Calculated properties

Within r²SCAN, InS (R3m) (remark: signs depend on the cell's orientation) is found to have a SHG coefficient d22 of 26.4 pm/V, a SHG coefficient d33 of 5.33 pm/V and a SHG coefficient d31 of -0.92 pm/V. S4I2O15 (P1) was studied in r2SCAN+rVV10, where its average on-site force constant of S equals 1184 N/m, its average on-site force constant of I equals 243 N/m and its average on-site force constant of O equals 359 N/m. PtNi₂S₆ (C2/m, monoclinic) (temp. 300 K) was studied in r2SCAN+rVV10, where its v_median of heat carriers along the axis of largest κ equals 2.7 km/s and its median τ of heat-carrying phonons along the κ_max direction equals 39 ps. thallium tetrafluoroberyllate (Pnma, orthorhombic) was studied in r²SCAN, where its vibrational free energy F_vib at T = 50 K equals 45 meV atom⁻¹, its vibrational free energy F_vib at T = 100 K equals 38 meV atom⁻¹, its vibrational free energy F_vib at T = 200 K equals 13 meV atom⁻¹, its vibrational free energy F_vib at T = 298 K equals -22 meV atom⁻¹, its vibrational free energy F_vib at T = 600 K equals -166 meV atom⁻¹ and its vibrational free energy F_vib at T = 1000 K equals -414 meV atom⁻¹. SnRhNb (F4̄3m, cubic) was studied in r²SCAN, where its ε(0) equals 32. Within r²SCAN, ordered Ge₀.₁₈₇₅Si₀.₈₁₂₅ (P1, triclinic) is found to have a maximum thickness-shear electromechanical coupling coefficient k² of 0.0 %, a maximum e31,f of 0.00 C m⁻² and a maximum energy harvesting figure of merit of 0 GPa. Cr₃CoMg₂S₈ (R3̄m, rhombohedral) was studied in r²SCAN, where its mass-specific isochoric heat capacity at 298 K equals 0.583 J/g·K. Within r²SCAN, InGa2N3 (Cmc21) is found to have an energy above the convex hull of 12 meV atom⁻¹, a cohesive energy of 4.20 eV/atom and a theoretical density of 6.50 g/cm³. N-type carriers in SrCl₂·6H₂O (P321, trigonal) was studied in HSE06+SOC, where its thermopower S with 1e+18 carriers/cm³ at 300 K equals -394 μV/K, its thermopower S with 1e+19 carriers/cm³ at 300 K equals -204 μV/K and its thermopower S with 1e+20 carriers/cm³ at 300 K equals -64 μV/K. CsCl-type IrY was studied in r²SCAN, where its mean phonon frequency ⟨ω⟩ for Y atoms equals 162 cm^-1 and its mean phonon frequency ⟨ω⟩ for Ir atoms equals 96 cm^-1. In₂SrN₂ (P6₃/mmc, hexagonal) (temp. 300 K) was studied in r²SCAN, where its cutoff frequency for 50% of the phonon heat transport equals 79 cm^-1 and its cutoff frequency for 90% of the phonon heat transport equals 156 cm^-1. VRbP₂S₇ (C2, monoclinic) (temp. 300 K) was studied in r2SCAN+rVV10, where its cubic force at classical thermal amplitudes (% of harmonic) equals 17, its percentage contribution of four-phonon processes to the scattering of heat-carrying phonons equals 23 and its tunnelling contribution as a percentage of thermal conductivity equals 21. Within r²SCAN, AuBaSF (Cmme, orthorhombic) is found to have an E_form of -2.3 eV/atom. 4H-gallium(II) selenide was studied in r2SCAN+SOC, where its undoped conductivity σ divided by scattering time τ at 900 K equals 0.0011 ×10¹⁸ per Ω m s. Sr2MgSb2 (Cmc21) was studied in r²SCAN, where its Tr(ε∞)/3 equals 8.30, its average static dielectric constant equals 14.2, its mean polar phonon frequency equals 21 meV and its ⟨ħω_ph⟩ equals 15 meV. Within r2SCAN+U, MnCs₃F₇ (P4/mbm, tetragonal) is found to have an average on-site force constant of Cs of 34 N/m, an average on-site force constant of Mn of 663 N/m and an average on-site force constant of F of 119 N/m.